First-principles data

According to PBEsol+DMFT at 600 K with a fixed double counting, paramagnetic, MgFeAs in P4/nmm (double counting: fixed, bands: pbesol, kelvin: 600) has an energy gap from paramagnetic DMFT of 0.0 eV, a max. long-lived local moment mz (DMFT, PM phase) of 2.26 μB and a largest equal-time local moment along one axis in DMFT of 2.54 μB.
According to r²SCAN+rVV10, Hg2AsBr in I-42d has a bulk elastic modulus of 35 GPa.
At the DFT-r2SCAN level, Zn2TiWN4 in P63/mmc shows a mass density of 8.24 g cm⁻³, a cohesive energy of the solid of 5.04 eV per atom and a N(EF) of 0.258 per eV per atom.
According to r²SCAN+DMFT at 600 K with a fixed double counting, Mn3Pd2 in Immm (double counting: fixed, kelvin: 600) has a smaller of the magnetic-ion shares of the valence and conduction band edge states in DMFT, taken as 0 when no gap exists or a wide band sets it of 0.00 %.
At the spin-polarised G0W0@HSE06 level, CuMo2F8 in P2/m (start: HSE06) shows an E(lowest unoccupied d) − E_CBM (G₀W₀/HSE06) of 0.00 eV.
At the r²SCAN+U level, Co3AuO6 in C2/m shows a maximum local magnetic moment of 1.10 μB, a saturation magnetic polarisation Js of 0.00 T and an energy of the lowest non-ferromagnetic order relative to the ferromagnetic state of -16 meV per magnetic atom.
According to DFT-r2SCAN, Sr5As2S2 in Pnma has a mass density of 3.83 g cm⁻³, an energy relative to competing phases of 107 meV/atom and a cohesive energy of the solid of 4.03 eV per atom.
At the r²SCAN+rVV10 level, AuVSe3 in C2/m shows a mass density of 7.09 g cm⁻³, an energy relative to competing phases of 62 meV/atom, a cohesive energy of the solid of 3.86 eV per atom and a N(EF) of 0.21 per eV per atom.